Computed values

DFT-r2SCAN predicts that an O atom (bonded to 3 In; 3.49 Å from the defect) at an O vacancy (charge 0; the missing O was bonded to 2 In and 2 Ga; nearest metals Ga at 1.7 Å, In at 1.8 Å, In at 2.4 Å, Ga at 2.5 Å and In at 3.3 Å) in low-density amorphous InGaZnO4 (5.53 g/cm³) (remark: not checked against measurements; a learned potential made the glass; with the core hole its sign may differ) has an initial-state O 1s core-level binding energy shift relative to the O average in the defect-free film of -0.33 eV and a change in the atom's initial-state O 1s binding energy on introducing the defect of -0.22 eV.